r2SCAN gives a neutral P-on-Ga antisite defect (P(Ga)) (site 2 of 4) in Ga4NP3 (P3m1) (simulation box of 32 atoms) a largest atomic shift in the host crystal of 0.563 Å. PBEsol gives Mo2W2Ta (R-3m) a density of electronic states g(E) within roughly 0.4 eV on either side of the Fermi level of 0.473 states/eV per atom. r2SCAN predicts that the (010) surface of CuBSSe (Cc) (14.4 Å film) has a theoretical band-gap energy of 1.4 eV. PET-OMat-S (machine-learned potential) predicts that V3ScO6 (R3) has a K0 of 190 GPa. HISS gives a (0001)-oriented surface of Bi2Ti6N (P-3m1) (t_film = 9.6 Å) an electron work function of 4.0 eV. HSE12 predicts that a (0001)-oriented surface of Zn3Au3Ca (P6_3/m) (t_film = 8.4 Å) has a density of electronic states g(E) within roughly 0.2 eV on either side of the Fermi level of 0.310 states/eV per atom. r2SCAN+D4 gives a substitutional Cd impurity at the Zn site (Cd(Zn)) (site 1 of 2) in Zn2Sr2As3 (C2/m) (substituted fraction x = 1/12) a theoretical maximum gap around the Fermi energy of 0.375 eV and a theoretical electronic gap between occupied and empty levels of 0.375 eV. AM05 predicts that a neutral Sn-on-Sb antisite defect (Sn(Sb)) in BiSn2SbSe5 (Cm) (vs. pure elements, 36 atoms/cell) (remark: doubtful: it includes the strain energy of another functional's geometry) has a ΔEf of -0.4 eV.